DFT results

association of [MoO3(OH)]⁻ with C7H6O3 in aqueous solution, yielding [MoO2(C7H4O3)(OH)(H2O)]⁻, ligand, in any protonation state: salicylate | r2SCAN-D4/SMD//B3LYP-D4 with 12 explicit outer waters (remark: not checked against measurements, and ωB97M-V/SMD's mean absolute error on binding constants is 2.5 log units) | decadic logarithm of Keq at 25 °C: -1.8
bare Mo(110) surface, band of the antisymmetric deformation of CH3 bonded to N (the lower in wavenumber of 2 such; 2 modes per cell) at the reacting site before the step NMe2* → NMe* + CH3* (earlier: NMe2 is adsorbed alone), 1.1 nm² cell | DFT (PBEsol) (remark: not checked against measurements) | integrated IR absorption intensity per cell, polarised along the surface normal: 0.0 km/mol
a-InGaZnO (In:Ga:Zn = 2:1:2), Zn atom (with a share of the trapped electrons; neighbours O at 1.89, 2.04 and 2.07 Å; nearest metal In at 2.56 Å; 2.62 Å from the defect) at interstitial H (charge -1; as a hydroxyl; nearest metals Zn at 2.6 Å, Zn at 2.7 Å, In at 2.7 Å, Ga at 3.0 Å and Zn at 3.2 Å) | r2SCAN meta-GGA (remark: not checked against measurements; a learned potential made the glass; it may ionize in a larger cell; metals trap two of the electrons, and in HSE06 such forms are almost never as stable as charge +1; includes a lasting rearrangement of the glass; without the cell's charged background, about 0.2 eV higher per unit of positive charge; with the core hole its sign may differ) | Zn 1s BE shift (initial state only) vs. mean Zn BE of the defect-free film: 0.83 eV | initial-state Zn 1s core-level shift (CLS) from the same atom's binding energy in the pristine structure: 0.81 eV
cubic Y2O3 (Ia-3), Al on Y's site, charge +2, spin 1, on the Y site with 6 O at a mean 2.28 Å, about C2 symmetry, nucleus: O with 1 Al at 1.85 Å and 3 Y at 2.43 to 2.66 Å, 2.81 Å from the atom with the most spin, mean of 2 alike | HSE06 hybrid DFT | ¹⁷O A_iso: -5.57 MHz | ¹⁷O anisotropic hfi parameter (A∥ − a)/2: -4.66 MHz | nuclear quadrupole coupling constant of ¹⁷O: -2.09 MHz | EFG asymmetry parameter η: 0.30 | atomic spin population (Voronoi partitioning): 0.096 electrons | site-projected net spin of s character (PAW sphere): 0.002 electrons
N-doped amorphous In-Ga-O (one N_O, In:Ga = 1:5), at an O site originally bonded to Ga at 1.84 Å, Ga at 1.91 Å, Ga at 1.95 Å, Fermi level at the conduction band minimum, against ½N2 and ½O2 | HSE06 hybrid DFT (remark: a learned potential made the glass; not checked against measurements, and a related check on crystals missed; a single hole may be bound too weakly; one site in one model) | E_form, charge state 0: 4.49 eV
Ca-alloyed RP Sr4Ti3O10 (1 Sr → Ca per 2 f.u.), stress-free, space group P1, the ideal Ruddlesden-Popper cell's axes a ≤ b, single domain at 0 K and fixed strain | DFT (PBEsol) (remark: the same calculation in r2SCAN+rVV10 missed its lab check; the cell is polar, so this may be a frozen ferroelectric's response) | Tr(ε_static)/3: 214 | static dielectric constant along a: 373 | static permittivity εb: 226 | static permittivity parallel to the c axis: 42.4
hydroxylated MgO(111), with 13.1 bridging OH per nm², after adsorbing 1.1 HCl per nm², 0.92 nm² cell | r2SCAN+rVV10 | q_H from Bader charge analysis, averaged over added H with 1 O in the first coordination shell: 0.62 e | ⟨d(H–O)⟩ for added H bonded to 1 O: 0.977 Å
bare In2O3(111) (bixbyite, Ia-3), band of the In-O stretch of O bonded to Hf and three In (mixed with the In-O stretch of O bonded to Hf and two In; symmetric Hf-Cl stretch of Cl bonded to Hf; one mode per cell) at the reacting site after the step HfCl4 → HfCl3* + Cl*, 1.8 nm² cell | rev-vdW-DF2 (remark: not checked against measurements; the product may have lower forms; less sure, as it couples to atoms that were held) | integrated IR absorption intensity per cell, polarised along the surface normal: 14 km/mol
Ir (Fm-3m), cleavage through a sheet of Pd on Ir sites in the (111) plane, 3.91 Pd per nm² or 1 per 4 primitive cells of the plane, neutral cell, cut between atomic planes 2.22 Å apart | r2SCAN+rVV10 on r2SCAN geometries (remark: not checked against measurements) | change in unrelaxed cleavage energy per Pd atom with respect to the pristine crystal: -0.50 eV | σ_max of the rigid traction–separation curve (estimated at the r²SCAN peak position): 41.6 GPa | peak traction change Δσ_max/σ_max,0 relative to the pure crystal (estimated at the r²SCAN peak opening): -7.7 %
HfO2 (Pca21), H in an interstitial position complexed with Ta substituting for Hf, charge -3, spin 1/2, about C1 symmetry, nucleus: Hf with 7 O at 2.06 to 2.19 Å, 3.48 Å from the atom with the most spin | PBEsol on HSE06 geometries (remark: hardly checked against measurements for such a metal; the electron may be partly the host's own; the isotropic part lacks core polarization) | A_iso(¹⁷⁷Hf): 13.9 MHz | ¹⁷⁷Hf anisotropic hyperfine parameter b (A∥ = a + 2b): -0.51 MHz
TiO2-ended tetragonal SrTiO3(001) after HCl adsorption at 5.0 per nm² on the bare surface, 1.21 nm² cell | r2SCAN+rVV10 (remark: a rebuilt layer, which a real surface needn't reach) | mean net atomic charge (Bader) before modification, surface O that gains 1 added H neighbours: -1.25 e | Q_Bader (mean, after modification) of surface O bonded to 1 added H: -1.32 e | mean length of the intact back bonds to Sr, Ti before the modification (surface O bonded to 1 H of the added atoms): 2.311 Å | mean length of the intact back bonds to Sr, Ti after the modification (surface O bonded to 1 H of the added atoms): 2.442 Å
reaction RuCl2(CO)3* → RuCl2(CO)2* + CO* on Ru/Si-terminated CsCl-type RuSi(110) precovered with 5.1 Cl per nm², 0.97 nm² cell | RPBE//rev-vdW-DF2 (remark: the saddle has no imaginary mode on a rigid slab; the layer rearranges into a higher form than its reference, and a lower one may exist) | ETS relative to the gas-phase reactant: 1.17 eV | ETS(covered) − ETS(clean), both relative to the gas phase: 2.00 eV
VSi2 (P6222), He in an interstitial position, another low site, He next to 2 V and 2 Si, 1.50 Å from the nearest ideal Si site | r2SCAN meta-GGA (remark: rough, from a coarse k-mesh) | relaxation volume: 8.5 Å³
amorphous Ga-Zn oxide (Ga:Zn = 2:1), Ga atom (with a share of the trapped electrons; neighbours O at 1.88 and 1.90 Å; H at 1.79 Å; nearest metal Zn at 2.32 Å; 1.4 Å from the defect) at an O vacancy holding one H (charge -1; as H on metal; the missing O was bonded to 2 Ga and 1 Zn; nearest metals Ga at 1.4 Å, Zn at 1.8 Å, Ga at 2.2 Å, Ga at 3.1 Å and Ga at 3.2 Å) | r2SCAN meta-GGA (remark: a learned potential made the glass; metals trap two of the electrons) | gain ΔNs in sphere-integrated s-state occupation, referenced to the same atom in the defect-free system: 0.19
a-InGaZnO (In:Ga:Zn = 3:1:1), O atom (bonded to 2 In and 1 Zn; 2.70 Å from the defect) at an O vacancy holding two H (charge 0; as two H on metals; the missing O was bonded to 3 In and 1 Zn; nearest metals In at 2.1 Å, In at 2.1 Å, Zn at 2.3 Å, In at 2.5 Å and Zn at 2.9 Å) | LAK on r2SCAN geometries (remark: such values missed their lab check; a learned potential made the glass) | C_Q(¹⁷O): 5.18 MHz
scission of surface-bound CHN(C)CHCHN into surface-bound CHCHN and CHNC on the Co/Si termination of CoSi2(110) | rev-vdW-DF2 (remark: this method missed its lab check; the surface itself rearranges; the barrier may be far too high, as the path may not begin at the reactant's lowest pose) | activation energy (Ea) relative to the adsorbed reactant state: 0.71 eV